First-principles data

Compound, System, Method, Remark, Segregation energy from a substitutional site in bulk MoSi2 (negative if bound) (most stable site) [eV]
Si substituting for Mo at the coincidence interface of tetragonal MoSi2(110) with O-terminated α-quartz SiO2(0001), "one antisite atom per 1.59 nm², matched at 9:7 surface cells, rotated by 19°, SiO2 strained by 4.4% and 4%", DFT-PBEsol, "not checked against measurements; an idealized interface, with no sites tried inside the SiO2; the partner has distorted", -5.86